Within WC, triclinic K4H4SeS3 in P1, triclinic (remark: doubtful: it includes the strain energy of another functional's geometry) is found to have an energy of mixing from KHSe and KHS in the Cc structure of 0.209 meV/atom.